DFT results

transition-state theory on rev-vdW-DF2//r²SCAN+rVV10 gives H2 adsorbed on amorphous SiO2 with 4.1 OH per nm², carrying the product of O-H* + RuCpEt(CO)2 → O-Ru(C5H5)(CO)2* + C2H6 (in-plane cell area 1.45 nm², pressure of the gas 10 Pa) (remark: not checked against measurements; one patch of a glass that a learned potential made; the precursor's own reaction is doubtful; the slab has a lower form) a log10 of the equilibrium fractional coverage by the intact molecule, ignoring reactions (250 °C) of -8.1.